Simulation summary

PBEsol on HSE06 geometries predicts that a pair made of a H interstitial defect and Ti replacing Al in aluminium nitride (charge -1, spin 1/2, about Cs symmetry, nucleus: Ti with 1 H at 1.73 Å and 4 N at 1.99 to 2.13 Å, part of the defect and with the most spin) (remark: transition-metal guests' couplings missed their lab check; the orbital term is left out, and may be large) has an axial ⁴⁷Ti hyperfine coupling b (A∥ = a + 2b) of -12.0 MHz.
HSE06 hybrid DFT gives a pair made of Ti replacing Si and a Si-on-C antisite in 4H-carborundum (4H polytype, charge -1, spin 1/2, on the quasi-cubic site of C and the quasi-cubic site of Si, about Cs symmetry, nucleus: Ti with 4 C at 1.98 to 2.36 Å and 3 Si at 2.35 to 2.64 Å, part of the defect and with the most spin) (remark: transition-metal guests' couplings missed their lab check; the orbital term is left out, and may be large) an axial ⁴⁷Ti hyperfine coupling b (A∥ = a + 2b) of 9.79 MHz.
HSE06 hybrid DFT predicts that a pair made of Zr replacing Hf and Ti replacing Hf in o-hafnium(IV) oxide in Pca21, no. 29 (charge +1, spin 1/2, about C1 symmetry, nucleus: Ti with 7 O at 1.88 to 2.27 Å, part of the defect, 2.15 Å from the atom with the most spin) (remark: transition-metal guests' couplings missed their lab check; a lower, rearranged state exists; the electron may be partly the host's own; the orbital term is left out, and may be large) has an axial ⁴⁷Ti hyperfine coupling b (A∥ = a + 2b) of -0.26 MHz.
DD-PBE0 on HSE06 geometries gives Ga on Mg's site next to Ti on Mg's site in MgO in Fm-3m (charge -1, spin 1, about C2v symmetry, nucleus: Ti with 6 O at 2.16 to 2.28 Å, part of the defect and with the most spin) (remark: transition-metal guests' couplings missed their lab check; the orbital term is left out, and may be large) an axial ⁴⁷Ti hyperfine coupling b (A∥ = a + 2b) of -7.41 MHz.
r2SCAN on HSE06 geometries gives Pd replacing Ti in rutile titanium(IV) oxide in P42/mnm, no. 136 (charge -2, spin 1, about D2h symmetry, nucleus: Ti with 6 O at 1.86 to 2.03 Å, 3.53 Å from the atom with the most spin, mean of 4 alike) (remark: hardly checked against measurements for such a metal; the orbital term is left out, and may be large; in a test radical the isotropic part was over 25% off the all-electron value) an axial ⁴⁷Ti hyperfine coupling b (A∥ = a + 2b) of 0.32 MHz.
PBEsol on HSE06 geometries gives a Ti interstitial defect in gallium monoarsenide (charge +1, spin 3/2, about Td symmetry, nucleus: Ti with 4 Ga at 2.63 Å and 6 As at 2.85 Å, part of the defect and with the most spin) (remark: transition-metal guests' couplings missed their lab check; the orbital term is left out, and may be large) an axial ⁴⁷Ti hyperfine coupling b (A∥ = a + 2b) of 0.00 MHz.